Calculated properties

## Co2Ni2Cu (space group P-3m1)
r2SCAN results
calculated electronic band gap: 0.00 eV

## MgZrRhPt (space group F-43m)
r2SCAN results
free-carrier plasma energy without interband screening: 5.76 eV
lowest plasmon energy ħω_pl: 12.42 eV
fraction of incident sunlight absorbed by an opaque specimen: 41 %
daylight transmittance of a 10 nm film: 39 %
⟨ε2^inter⟩ (800–2500 nm): 23

## Gd5Y3O12 (space group I212121)
r2SCAN results
linear pressure coefficient of Eg: 13.4 meV/GPa
calculated slope of Eg versus the natural logarithm of volume: -1.92 eV
calculated dE_g^dir/d ln V: -2.36 eV
d(log moment)/d(log volume): 0.02
hydrostatic bulk modulus: 144 GPa

## AgCoS2 (space group R3m)
r2SCAN results
r2SCAN Eg w/o SOC: 0.75 eV

## W5Mo6Cr (space group Immm)
r2SCAN results
volume: 15.5 Å³/atom

## CuPt-ordered InGaSb2 (space group R3m)
r2SCAN+rVV10 results
perceptual lightness L*: 70
CIELAB a*: 3
CIE 1976 b* coordinate: 0.00
chroma C*: 3

## Sc2Mg8Ag (space group P4/mmm)
r2SCAN results
abs. cross section per particle volume (small sphere in water, 400–700 nm): 18 μm²/μm³
abs. cross section per particle volume (small sphere in water, 700–1350 nm): 5.1 μm²/μm³

## Zr3Pd2 (space group P4/mbm)
r2SCAN results
real part of the dielectric function at 633 nm: -7.0
Im(ε) at 633 nm: 21

## lithium tetrabromogallate (space group P2_1/c)
r2SCAN+rVV10 results
mean net atomic charge of Li from Bader analysis: 0.91 e
mean net atomic charge of Ga from Bader analysis: 1.40 e
mean net atomic charge of Br from Bader analysis: -0.58 e

## Na5Eu4Si4O16F (space group I-4)
r2SCAN results
valence band edge splitting ΔEv between spin channels: 0.46 eV
E_CBM(opposite spin) − E_CBM: 3.87 eV

## H-type lanthanum disilicate
r2SCAN results
electron density-of-states effective mass: 8.1 m₀
electron effective density of states (Nc) at 300 K: 5.8e+20 cm^-3
energy difference between the first and second conduction bands: 0.02 eV
effective mass of a hole (m*h): 18 m₀
mdh*: 12 m₀
Nv at 300 K: 1e+21 cm^-3

## Cs3AgPb4 (space group Pmmn)
r2SCAN results
distance to the convex hull: 0.0 meV atom⁻¹
atomization energy per atom: 2.36 eV atom⁻¹
mass density: 6.01 g cm⁻³
formation energy with SOC: -0.357 eV atom⁻¹

## C8H5ClN2O (space group P2_1/c)
r2SCAN+rVV10 shifted to the HSE06 gap results
long-wavelength refractive index: 1.95
ε_inf: 3.80
n at 589 nm: 2.07
double refraction at long wavelengths: 0.247
Δn at 589 nm: 0.311
V-number: 9.3

## Sc4Pt2CuZn (space group R-3m)
r2SCAN results
R(450 nm): 25 %
R(550 nm): 30 %
R(633 nm): 49 %
R(650 nm): 53 %

## Fe2Pd (space group Fd-3m)
r2SCAN results
magnetic moment: 1.99 μB/atom

## Ba2CaAg2 (space group P4/mbm)
r2SCAN results
N(EF): 0.65 per eV per atom

## Cs3GaTe4 (space group Imm2)
r2SCAN+rVV10 results
nearest-neighbour Ga–Te distance: 2.56 Å
nearest-neighbour Cs–Ga distance: 3.68 Å
nearest-neighbour Cs–Te distance: 3.81 Å

## CaYAgGe (space group F-43m)
r2SCAN results
nearest-neighbour Ca–Ag distance: 3.12 Å
nearest-neighbour Ca–Ge distance: 3.12 Å
nearest-neighbour Y–Ag distance: 3.12 Å

## RbKUO4 (space group I4mm)
r2SCAN with spin–orbit coupling results
bandgap (r2SCAN, SOC included): 1.64 eV

## La2RhIr3P4 (space group P-4m2)
r2SCAN results
Ir 5d PDOS per atom integrated over occupied states: 7.9
barycentre of the filled part of the Ir 5d band referenced to the Fermi energy: -3.60 eV
P 3p PDOS per atom integrated over occupied states: 3.5
barycentre of the filled part of the P 3p band referenced to the Fermi energy: -4.90 eV

## Pd2Pt3Ag (space group P-3m1)
r2SCAN results
remark: metallic, and in good metals electrons carry most of the heat
bulk modulus divided by modulus of rigidity: 3.40
P-wave velocity VP: 4.23 km s⁻¹
transverse wave speed cT: 1.94 km s⁻¹
average acoustic velocity: 2.19 km s⁻¹
characteristic Debye temperature Θ: 262 K
minimum lattice thermal conductivity: 0.73 W/m-K

## TmZnSn2 (space group P4/nmm)
r2SCAN results
shear modulus G: 33.3 GPa
Young's modulus: 86.1 GPa
Poisson's ratio (μ): 0.29
mass density: 8.69 g cm⁻³
hydrostatic bulk modulus: 69.1 GPa
A^U: 0.35

## C6H6FN (space group Pca2_1)
r2SCAN+rVV10 results
electron m* (∥ c): 0.98 m₀
effective mass of electrons along the crystallographic b axis: 1.5 m₀
electron m* (∥ a): 4.1 m₀

## Mn2Ni9Ge (space group P4/mmm)
r2SCAN results
nearest-neighbour Ni–Ge distance: 2.49 Å
closest Ni–Ni contact distance: 2.49 Å
nearest-neighbour Mn–Ni distance: 2.50 Å